Computed values

- Ga4AlBAs4Sb2 in Cm: r²SCAN+SOC effective mass of electrons 0.07 m_e
- Rb2PtC6N6 in P-31m: AM05 effective mass of electrons 3.59 m_e
- rhombohedral InLaS₂ in R-3m, (0001)-plane biaxial strain: +1.5%: HSE06 effective mass of electrons 0.96 m_e
- CaMnF6 in C2/m: r²SCAN (remark: doubtful) effective mass of electrons 2.86 m_e
- Sr2ScAuO6 in Fm-3m, at 9 GPa: mTASK (remark: doubtful) effective mass of electrons 0.44 m_e
- BaSrGe2Se4 in P2/m, on the lattice of BaSrSn2Se4: optB88-vdW effective mass of electrons 0.24 m_e
- monoclinic C₂H₁₂Ga₂N₂ in P2₁/c: rVV10 effective mass of electrons 1.00 m_e
- monoclinic In₂Se₅ in Cc, under uniaxial strain of -1% in the [100] direction: rev-vdW-DF2 effective mass of electrons 0.22 m_e
- A-type La₂O₃: r²SCAN effective mass of electrons 1.34 m_e
- triclinic CsSiS₃ in P-1: GGA-PBEsol effective mass of electrons 0.88 m_e
- orthorhombic ordered Ba₀.₅Sr₀.₅Se₀.₇₅Te₀.₂₅ in Pmmm, (001)-plane biaxial strain: +2%: r²SCAN (remark: doubtful) effective mass of electrons 0.40 m_e
- tetragonal In₃KSb₂Te₂ in P-4m2: r²SCAN effective mass of electrons 0.08 m_e
- orthorhombic Zn₃GeS₄ in Pmm2: AM05 effective mass of electrons 0.56 m_e
- CuV2O6 in P-1: GGA-PBEsol (remark: doubtful) effective mass of electrons 3.07 m_e
- trigonal Al₅InSbAs₅ in P3m1: GGA-PBEsol effective mass of electrons 0.13 m_e
- trigonal LaNa₃As₂ in P-3m1: GGA-PBEsol (remark: doubtful) effective mass of electrons 0.61 m_e
- monoclinic SiH₂Br₂ in C2/c, pressure: 4 GPa: r²SCAN+D3(BJ) effective mass of electrons 0.50 m_e
- ordered As₂S₁.₅Te₁.₅, 2D sheet, in-plane strain: -3%, biaxial: GGA-PBEsol effective mass of electrons 0.24 m_e
- cubic SnMg₆O₈ in Fm-3m, (001)-plane biaxial strain: +0.75%: MS0 effective mass of electrons 0.35 m_e
- Rb2SBr4 in I4/mmm: r²SCAN effective mass of electrons 0.72 m_e
- Tl2NiCl5 in I4mm: HISS effective mass of electrons 1.52 m_e
- alpha-CF4 in C2/c: LDA effective mass of electrons 0.65 m_e
- orthorhombic ordered Mg₀.₂₅Zn₀.₇₅S₀.₂₅Te₀.₇₅ in Amm2, under uniaxial strain of -2% in the [100] direction: GGA-PBEsol effective mass of electrons 0.10 m_e
- ordered GeSe₀.₅Te₀.₅, 2D sheet, uniaxial strain εxx = -1.5%, x ∥ shortest lattice vector: HSE12s effective mass of electrons 0.13 m_e
- MnNiSe2O8 in P-3m1: r²SCAN (remark: not the ground state; doubtful) effective mass of electrons 2.88 m_e
- rhombohedral Be₂SrNa₂F₈ in R-3m: r²SCAN+rVV10 effective mass of electrons 0.56 m_e
- LiNbO3-type ZnGeO₃ in R3c: r²SCAN effective mass of electrons 0.25 m_e
- trigonal Sn₂TeSe₆ in P-31m: TASK effective mass of electrons 0.47 m_e
- monoclinic TaLaSrBaO₆ in Cm: HSE06 effective mass of electrons 0.80 m_e
- monoclinic PtZr₂S₄Se₂ in Cm: rev-vdW-DF2 effective mass of electrons 0.65 m_e
- triclinic C₁₈H₁₈Br₂N₂O₂ in P-1: rVV10 (remark: doubtful) effective mass of electrons 2.95 m_e
- wolframite-type GaTaO4 in P2/c, +1% biaxial strain in the (001) plane: r²SCAN effective mass of electrons 0.92 m_e